r²SCAN run on LTO La2NiO4 finished: density = 7.02 g/cm³, energy above competing phases = -5 meV/atom, cohesive energy = 6.38 eV/atom; vs experimental value: La2NiO4 (Fmmm): density 7.02 g/cm³ (powder, 298 K, from literature cell parameters, X-ray density)
r²SCAN+rVV10 run on LiHgVO4 (P-421m) finished: density = 5.66 g/cm³, energy above competing phases = 15 meV/atom, cohesive energy = 4.62 eV/atom
GGA-PBEsol run on CrBe4Al (P3m1) finished: density = 3.39 g/cm³, states at Fermi level = 0.36 per eV per atom
GGA-PBE run on K3TaSe4 (P-43m) finished: density = 1.94 g/cm³, cohesive energy = 3.76 eV/atom
r²SCAN+rVV10 run on RbLa2CuS6 (C2/m) finished: density = 4.10 g/cm³, energy above competing phases = 14 meV/atom, cohesive energy = 4.79 eV/atom
r²SCAN+rVV10 run on Mo2SeS3 (P21/m) finished: density = 5.41 g/cm³, energy above competing phases = 3 meV/atom, cohesive energy = 4.92 eV/atom
r²SCAN run on MnFe2As3 (Cmc21) finished: density = 7.22 g/cm³, energy above competing phases = 53 meV/atom, cohesive energy = 3.69 eV/atom, states at Fermi level = 0.41 per eV per atom
r²SCAN+rVV10 run on Fe2O2F (C2/c) finished: density = 5.13 g/cm³, energy above competing phases = 28 meV/atom, cohesive energy = 5.15 eV/atom
r²SCAN+U run on Li10Fe9O19 (P-1) finished: density = 4.27 g/cm³, energy above competing phases = 47 meV/atom
r²SCAN run on WCoSi (Pnma), no spin finished: density = 12.14 g/cm³, cohesive energy = 6.09 eV/atom, states at Fermi level = 0.51 per eV per atom
r²SCAN run on wurtzite-kesterite copper zinc germanium selenide finished: density = 5.54 g/cm³, cohesive energy = 3.34 eV/atom; vs experimental value: Cu2ZnGeSe4 (stannite, I-42m): density 5.52 g/cm³ (X-ray)
r²SCAN run on YPd2Al3 (P6/mmm) finished: density = 6.07 g/cm³, energy above competing phases = -35 meV/atom, cohesive energy = 4.75 eV/atom, states at Fermi level = 0.37 per eV per atom
r²SCAN run on CoMnO(PO4) (C2/c) finished: density = 4.29 g/cm³, energy above competing phases = 7 meV/atom, cohesive energy = 5.23 eV/atom
GGA-PBE run on B2 HfPt (Pm-3m) finished: density = 16.73 g/cm³, cohesive energy = 6.92 eV/atom, states at Fermi level = 0.78 per eV per atom
r²SCAN run on KIr4Ge2 (Cmmm) finished: density = 13.11 g/cm³, cohesive energy = 5.42 eV/atom, states at Fermi level = 0.81 per eV per atom
r²SCAN run on Mn3Fe2Se6 (P31m) finished: density = 4.46 g/cm³, cohesive energy = 3.74 eV/atom
r²SCAN+U run on perovskite YbNiO3 (P21/c) finished: density = 8.97 g/cm³, energy above competing phases = 1 meV/atom
r²SCAN+rVV10 run on zinc tantalate (P312) finished: density = 8.74 g/cm³, energy above competing phases = 54 meV/atom, cohesive energy = 6.72 eV/atom
r²SCAN+rVV10 run on Ca2AuBi (Amm2) finished: density = 7.14 g/cm³, energy above competing phases = 96 meV/atom, cohesive energy = 3.56 eV/atom, states at Fermi level = 0.45 per eV per atom
r²SCAN+D4 run on Hg3F2 (Cmce) finished: density = 11.17 g/cm³
HSE run on Sr9Dy4Ga2O18 (P-3c1) finished: density = 6.36 g/cm³, energy above competing phases = 70 meV/atom
r²SCAN run on LiAgSe (P-43m) finished: density = 5.43 g/cm³, cohesive energy = 3.09 eV/atom
r²SCAN run on Nb4GeAs3 (C2) finished: density = 7.86 g/cm³, energy above competing phases = 65 meV/atom, cohesive energy = 5.42 eV/atom, states at Fermi level = 0.50 per eV per atom
r²SCAN+rVV10 run on MnC6I2 (P-3m1) finished: density = 3.90 g/cm³, energy above competing phases = 15 meV/atom, cohesive energy = 6.10 eV/atom, states at Fermi level = 0.00 per eV per atom